DFT results

| Formula | Symmetry | Theory | Result |
|---|---|---|---|
| tetragonal Sc2ZrInO | P4/mmm, No. 123 | DFT (r2SCAN) | mean net atomic charge of Sc from Bader analysis 1.33 e; mean net atomic charge of Zr from Bader analysis 0.95 e; mean net atomic charge of In from Bader analysis -2.03 e; mean net atomic charge of O from Bader analysis -1.58 e |
| monoclinic AlPSe3 | C2/m, No. 12 | r²SCAN+rVV10 | mean net atomic charge of Al from Bader analysis 2.23 e; mean net atomic charge of P from Bader analysis 0.35 e; mean net atomic charge of Se from Bader analysis -0.86 e |
| orthorhombic RbBr·H2O | Pmma, No. 51 | r²SCAN+rVV10 | mean net atomic charge of Rb from Bader analysis 0.86 e; mean net atomic charge of O from Bader analysis -1.25 e; mean net atomic charge of H from Bader analysis 0.59 e; mean net atomic charge of Br from Bader analysis -0.79 e |
| tetragonal Zr4BiSb | I4mm, No. 107 | DFT (r2SCAN) | mean net atomic charge of Zr from Bader analysis 0.89 e; mean net atomic charge of Bi from Bader analysis -1.71 e; mean net atomic charge of Sb from Bader analysis -1.84 e |
| Al2AmSe4 | Cccm | r²SCAN+rVV10 | mean net atomic charge of Al from Bader analysis 2.23 e; mean net atomic charge of Am from Bader analysis 1.44 e; mean net atomic charge of Se from Bader analysis -1.47 e |
| orthorhombic Sc6AsS4 | Cmcm, No. 63 | DFT (r2SCAN) | mean net atomic charge of Sc from Bader analysis 1.47 e; mean net atomic charge of As from Bader analysis -2.14 e; mean net atomic charge of S from Bader analysis -1.67 e |
| triclinic TaTe4I | P-1, No. 2 | r²SCAN+rVV10 | mean net atomic charge of Ta from Bader analysis 1.34 e; mean net atomic charge of Te from Bader analysis -0.23 e; mean net atomic charge of I from Bader analysis -0.41 e |
| monoclinic strontium tin oxide (SrSnO3) | P2_1/m, No. 11 | DFT (r2SCAN) | mean net atomic charge of Sr from Bader analysis 1.65 e; mean net atomic charge of Sn from Bader analysis 2.41 e; mean net atomic charge of O from Bader analysis -1.35 e |